- MgZrIr2Sb2 [P-4m2], (101) surface: RPBE adsorption energy of C by RPBE 2.85 eV
- Pd6As2P [P-62m], (11-21) face: RPBE adsorption energy of C by RPBE 3.34 eV, adsorption energy of CH3 by RPBE 0.79 eV, adsorption energy of C less that of CH3 by RPBE 2.55 eV
- LaRhGe2 [Cmcm], (131) face: RPBE adsorption energy of C by RPBE 2.83 eV, adsorption energy of CH3 by RPBE 0.78 eV, adsorption energy of C less that of CH3 by RPBE 2.05 eV
- AcPdBiSb [P4/nmm], (001) face: RPBE adsorption energy of C by RPBE 3.94 eV, adsorption energy of CH3 by RPBE 0.85 eV, adsorption energy of C less that of CH3 by RPBE 3.09 eV
- SmPtAgSn2 [P4/nmm], (112) face: RPBE adsorption energy of C by RPBE 3.46 eV, adsorption energy of CH3 by RPBE 0.78 eV, adsorption energy of C less that of CH3 by RPBE 2.68 eV
- PrCoSn3 [I4mm], (100) face: RPBE adsorption energy of C by RPBE 2.36 eV, adsorption energy of CH3 by RPBE 0.89 eV, adsorption energy of C less that of CH3 by RPBE 1.46 eV
- AcCuPb [P63/mmc], (10-12) surface: RPBE adsorption energy of C by RPBE 2.62 eV
- Re10Ga11Si9 [P2], (010) face: RPBE adsorption energy of C by RPBE 2.29 eV, adsorption energy of O by RPBE -0.15 eV, adsorption energy of C less that of O by RPBE 2.44 eV
- MgPd2 [Pnma], (210) face: RPBE adsorption energy of C by RPBE 2.64 eV
- Rh3Ga4Ge3 [R-3m], (0001) surface: RPBE adsorption energy of C by RPBE 3.70 eV, adsorption energy of CH3 by RPBE 0.65 eV, adsorption energy of C less that of CH3 by RPBE 3.05 eV
- Sc2Cu2In [P4/mbm], (201) surface: RPBE adsorption energy of C by RPBE 2.04 eV
- PdAuSb2 [P-3m1], (10-10) face: RPBE adsorption energy of C by RPBE 3.98 eV, adsorption energy of CH3 by RPBE 0.83 eV, adsorption energy of C less that of CH3 by RPBE 3.15 eV
- Pt2InSn [Pmmn], (001) surface: RPBE adsorption energy of C by RPBE 4.41 eV, adsorption energy of CH3 by RPBE 0.87 eV, adsorption energy of C less that of CH3 by RPBE 3.54 eV
- Rh2SnSbP2 [P2_1], (100) face: RPBE adsorption energy of C by RPBE 3.77 eV, adsorption energy of CH3 by RPBE 0.51 eV, adsorption energy of C less that of CH3 by RPBE 3.26 eV
- Ni5B2 [C2/c], (11-1) surface: RPBE adsorption energy of C by RPBE 1.86 eV, adsorption energy of O by RPBE -0.60 eV, adsorption energy of C less that of O by RPBE 2.46 eV
- LaPtAgSn2 [P4/nmm], (112) face: RPBE adsorption energy of C by RPBE 3.45 eV, adsorption energy of CH3 by RPBE 0.72 eV, adsorption energy of C less that of CH3 by RPBE 2.73 eV
- GdIrSn [P-62m], (0001) face: RPBE adsorption energy of C by RPBE 2.21 eV
- Pd6Ge2P [P3], (11-22) surface: RPBE adsorption energy of C by RPBE 3.06 eV, adsorption energy of CH3 by RPBE 0.84 eV, adsorption energy of C less that of CH3 by RPBE 2.22 eV
- PdInGa [F-43m], (111) face: RPBE (remark: relaxed again to a volume 9% larger than its try's) adsorption energy of C by RPBE 4.17 eV, adsorption energy of CH3 by RPBE 0.78 eV, adsorption energy of C less that of CH3 by RPBE 3.39 eV
- Pt2InSn2 [P63/mmc], (0001) surface: RPBE adsorption energy of C by RPBE 4.58 eV, adsorption energy of CH3 by RPBE 0.96 eV, adsorption energy of C less that of CH3 by RPBE 3.63 eV
- ThPtAu2 [Pmmn], (001) surface: RPBE adsorption energy of C by RPBE 4.43 eV, adsorption energy of CO by RPBE -0.38 eV, adsorption energy of C less that of CO by RPBE 4.81 eV
- LuIr2B2 [Fddd], (111) face: RPBE adsorption energy of C by RPBE 2.35 eV
- Rh3In3Ge4 [Im-3m], (111) face: RPBE adsorption energy of C by RPBE 3.58 eV, adsorption energy of CH3 by RPBE 0.91 eV, adsorption energy of C less that of CH3 by RPBE 2.67 eV
- GdIrSb [Pnma], (100) face: RPBE adsorption energy of C by RPBE 3.45 eV